Calculated properties

| Crystal | Space group | Case | Theory | Remark | ZPE-uncorrected E_bind(Ar_i–vacancy) with attraction taken as positive [eV] | Ar–vacancy binding energy (relative to interstitial Ar, positive for attraction, with r2SCAN ZPE correction) [eV] |
|---|---|---|---|---|---|---|
| titanium monosilicide | #62 | argon trapped by the titanium vacancy, Ar next to 7 Si and 4 Ti | r²SCAN+rVV10 on rescaled r²SCAN geometries | not checked against measurements; the small cell strains the interstitial, raising its energy | 4.57 | 4.58 |
| cobalt disilicide | #225 | argon trapped by the cobalt vacancy, Ar next to 8 Si | PBEsol on rescaled r²SCAN geometries | not checked against measurements | 1.43 | 1.43 |
| Ti2N | P42/mnm | Ar trapped at a vacancy of N, Ar next to 6 Ti | PBEsol on rescaled r²SCAN geometries | not checked against measurements | 1.41 | 1.40 |
| titanium trialuminide | #139 | argon trapped by the aluminum vacancy, the lowest of the inequivalent Al sites, Ar next to 4 Ti and 8 Al | RPBE on rescaled r²SCAN geometries | not checked against measurements; the lowest interstitial has a host atom off its site, which may take a high barrier to reach; in the undisturbed crystal it would dissolve less, bind to vacancies much more strongly and perhaps move faster | 4.32 | 4.32 |